Calculated properties

At the rev-vdW-DF2 level, I adsorbed on the Ni/Si-terminated NiSi(111) surface with 2.6 preadsorbed Si atoms per nm² (1.16 nm² surface supercell) shows a closest I(ads)–Si(surf) contact of 2.51 Å.

At the rev-vdW-DF2 level, I adatom on Si-terminated tetragonal MoSi2(112) shows a closest I(ads)–Si(surf) contact of 2.52 Å.